DFT results

Ta2Nb2C5 in Cm, no. 8 / r2SCAN / smallest first-neighbour distance of carbon: 2.143 angstrom / distance from C to its farthest first-shell neighbor: 2.327 angstrom
Pb4Ge7C5 in Pm / r2SCAN / smallest first-neighbour distance of carbon: 1.430 angstrom / distance from C to its farthest first-shell neighbor: 2.023 angstrom
Ge10SiC in Cm, no. 8 / r2SCAN / smallest first-neighbour distance of carbon: 2.060 angstrom / distance from C to its farthest first-shell neighbor: 2.222 angstrom
Si2C3 in C2/m, no. 12 / r2SCAN / smallest first-neighbour distance of carbon: 1.606 angstrom / distance from C to its farthest first-shell neighbor: 1.928 angstrom
C10H10Cl4N2Pt in C2/m, no. 12 / r²SCAN+D3(BJ) / smallest first-neighbour distance of carbon: 1.078 angstrom / distance from C to its farthest first-shell neighbor: 1.472 angstrom
Ti2NbWC3 in Cm, no. 8 / r2SCAN / smallest first-neighbour distance of carbon: 2.090 angstrom / distance from C to its farthest first-shell neighbor: 2.211 angstrom
CB4Cl6O in R3m / HSE06+D3 (remark: doubtful: two programs disagree under rVV10) / smallest first-neighbour distance of carbon: 1.132 angstrom / distance from C to its farthest first-shell neighbor: 1.132 angstrom